When a 2D form of ErHCl (parallel-stacked bilayer, Cl on top of Cl) is calculated with r²SCAN+D3(BJ), the calculated band gap Eg is 0.00 eV. We ran PET-OMat-S (machine-learned potential) on Ru₂Co₂Cu₂AlGa (P4mm) (2/2 superlattice) and found that its formation energy from the elements is -0.01 eV/atom. When D022 TiAl₃ is calculated with DFT-PBEsol, the formation energy from the elements is -0.41 eV/atom. In the lab, TiAl3 (I4/mmm) shows a formation enthalpy of -34 kcal/mol. We ran DFT-r2SCAN on ErIrSi₃ (I4mm) and found that its magnetic moment is 0.52 Bohr magnetons per atom. We ran DFT-PBEsol on PdAg₂Au₂ (Pmmm) (1/1 superlattice) and found that its formation energy from the elements is -0.08 eV/atom. We ran DFT-HSE06 on Cu2AlGaO4 (P2/c) (2 + 2 superlattice) and found that its average volume per atom is 10.5 Å^3/atom. When TaNbMo6 (P4/mmm) (2 + 2 superlattice) is calculated with MACE-MPA-0 (machine-learned potential), the average volume per atom is 16.3 Å^3/atom. When InAl2GaAsPSb2 (P1) (1 + 1 superlattice) is calculated with r²SCAN+D3(BJ) (remark: doubtful: it includes the strain energy of another functional's geometry), the formation energy from the elements is -0.36 eV/atom.